Q: What does rev-vdW-DF2 give for adsorbed CH₃C(CH)O on Al/Rh-terminated RhAl(110)?
A: The C–O bond length in the adsorbate is 1.35 Å.

Q: What does harmonic transition-state theory on r2SCAN+rVV10//rev-vdW-DF2 give for CH₃NCHC(CH₂)O* -> CH₃NCC(CH₂)O* + H* on δ-Ni₂Si(100) with Ni termination, in the b < a < c setting (remark: the same calculation in rev-vdW-DF2 missed its lab check on barriers)?
A: The log10 of the forward rate coefficient in s⁻¹ at 200 °C is 4.6, the log10 of the forward rate coefficient in s⁻¹ at 300 °C is 6.2, the log10 of the forward rate coefficient in s⁻¹ at 400 °C is 7.3 and the log10 of the site-normalized backward rate constant in s⁻¹ at unit coverages, 300 °C is 10.5.